First-principles data

formula; case; theory; remark; mean Br-Sn ICOHP for added Br bonded to 1 Sn [eV]; average Br–Sn ICOBI of added Br atoms coordinated to 1 Sn
hydroxylated rutile SnO₂(110) with 4.7 terminal and 4.7 bridging OH per nm², 7.0 OH per nm² of which were then replaced by Br; surface area of 1.29 nm² per cell; r²SCAN+rVV10; "from a provisional projection; sensitive to the slab's thickness"; -4.83; 0.73